First-principles data

compound; symmetry; functional; onset of direct absorption at 1 per μm [eV]; calculated onset above band gap [eV]; onset of direct absorption at 10 per μm [eV]; direct absorption at 589 nm [per μm]; efficiency of an ideal solar cell 0.5 μm thick by direct absorption [%]
monoclinic CaMgF4; C2/c; r2SCAN shifted to the HSE06 gap; 9.40; 0.11; 10.17; 0.00; 0.0